Simulation summary

According to r2SCAN meta-GGA, a neutral titanium vacancy defect (Vac_Ti) (next to 12 Ti) in tetragonal Ti-Cu compound Ti3Cu in P4/mmm (32-atom cell) has a mean outward relaxation of the nearest neighbours around the defect of 0.005 Å and a maximum host-atom displacement of 0.026 Å. At the r²SCAN+D4 level, an antimony dopant on a selenium site (Sb_Se) (4-fold site) in monoclinic Ag2SiSe3 in P21/c (1 in 12) shows a theoretical largest gap near E_F of 0.439 eV and a theoretical E_gap (HOMO-LUMO) of 0.439 eV. According to vdW-DF-C09, C substituting for N (next to 6 Ta) in Ta2MoN3 in P-6m2 (1 in 12) (remark: doubtful: it includes the strain energy of another functional's geometry) has a substitutional energy of 1.5 eV. According to PET-MAD-S 1.6 (machine-learned potential), monoclinic palladium aluminum antimonide Pd8Al2Sb in C2/m has a heat of formation of -0.6 eV atom⁻¹.